[HSE06] ZnHgSe2 (zinc mercury selenide) (Cm, No. 8): calculated band gap = 0.90 eV
[PBEsol] intermetallic ScHfAg(001) (Pnma, No. 62), 6.0 Å film: density of states within about 0.2 eV of the Fermi level = 2.075 states/eV per atom
[r²SCAN] ZrCuSi2 (zirconium copper silicide) (P4/nmm, No. 129), (100)-oriented surface, 7.4 Å film (remark: doubtful: it includes the strain energy of another functional's geometry): surface energy = 2.00 J/m²
[HSE06] SrMgGaGe2 (strontium magnesium gallium germanide) (I-4m2, No. 119), (100)-oriented surface, 4.3 Å film: calculated band gap = 0.00 eV
[HSE06] ZrHgS2 (zirconium mercury sulfide) (C2/c, No. 15) (remark: doubtful: it includes the strain energy of another functional's geometry): formation energy = -1.27 eV per atom
[PBEsol] intermetallic TiMo2Mn (F-43m, No. 216), vanadium substituting for manganese, 1 in 8: substitution energy = 0.10 eV
[r²SCAN] Ge5Si (P-1): lattice constant a = 3.980 Å, lattice constant b = 6.899 Å, lattice constant c = 10.52 Å
[SG4] V5GaGe2 (vanadium gallium germanide) (C2/c, No. 15), neutral vanadium vacancy (6-fold site), 32-atom cell: density of states within about 0.4 eV of the Fermi level = 0.876 states/eV per atom